Calculated properties

According to r2SCAN+rVV10, a shorted capacitor of wurtzite Al0.67Sc0.33N (0001) between Mo(110) electrodes (8 cation planes thick, ordered alloy with zigzag chains of the rarer cation, bcc Mo strained to fit the film, abrupt single-domain model, with Hf in place of all the outermost cations at its top interface, polarized toward the top interface, planes counted from the interface that the polarization points away from) (remark: not checked against measurements) has a mean QTAIM charge of the cations in cation plane 1 of 2.18 e, a mean QTAIM charge of the cations in cation plane 2 of 2.22 e, a mean QTAIM charge of the cations in cation plane 3 of 2.23 e, a mean QTAIM charge of the cations in cation plane 4 of 2.22 e, a mean QTAIM charge of the cations in cation plane 5 of 2.22 e and a mean QTAIM charge of the cations in cation plane 6 of 2.22 e.
At the r2SCAN+rVV10 level, a shorted capacitor of tetragonal (P4mm) PbTiO3 (001) between Cr(001) electrodes (16 cation planes thick, ending in TiO2 below and PbO above, bcc Cr strained to fit the film, abrupt single-domain model, polarized toward the top interface, planes counted from the interface that the polarization points away from) (remark: not checked against measurements) shows a mean QTAIM charge of the cations in cation plane 1 of 2.16 e, a mean QTAIM charge of the cations in cation plane 2 of 1.43 e, a mean QTAIM charge of the cations in cation plane 3 of 2.29 e, a mean QTAIM charge of the cations in cation plane 4 of 1.43 e, a mean QTAIM charge of the cations in cation plane 5 of 2.29 e and a mean QTAIM charge of the cations in cation plane 6 of 1.43 e.
At the r2SCAN+rVV10 level, a shorted capacitor of polar (Pca21) HfO2 (111) between Ru(0001) electrodes (6 cation planes thick, hcp Ru strained to fit the film, abrupt single-domain model, polarization counted from cubic fluorite, with 1 O added for each outermost cation at its top interface, polarized away from the top interface, planes counted from the interface that the polarization points away from) (remark: not checked against measurements) shows a mean QTAIM charge of the cations in cation plane 1 of 2.64 e, a mean QTAIM charge of the cations in cation plane 2 of 2.66 e, a mean QTAIM charge of the cations in cation plane 3 of 2.66 e, a mean QTAIM charge of the cations in cation plane 4 of 2.66 e, a mean QTAIM charge of the cations in cation plane 5 of 2.66 e and a mean QTAIM charge of the cations in cation plane 6 of 2.53 e.
According to r2SCAN+rVV10, (001)-oriented polar orthorhombic Hf0.5Zr0.5O2 (space group Pca2_1) between short-circuited (110)-oriented molybdenum electrodes (8 cation planes thick, ordered alloy, bcc Mo strained to fit the film, abrupt single-domain model, polarization counted from cubic fluorite, polarized from bottom to top, one added O atom between cation planes 3 and 4 from the bottom, one per 79 Å², neutral cell, planes counted from the interface the polarization points away from) (remark: not checked against measurements) has a mean QTAIM charge of the cations in cation plane 1 of 2.45 e, a mean QTAIM charge of the cations in cation plane 2 of 2.67 e, a mean QTAIM charge of the cations in cation plane 3 of 2.67 e, a mean QTAIM charge of the cations in cation plane 4 of 2.67 e, a mean QTAIM charge of the cations in cation plane 5 of 2.67 e and a mean QTAIM charge of the cations in cation plane 6 of 2.67 e.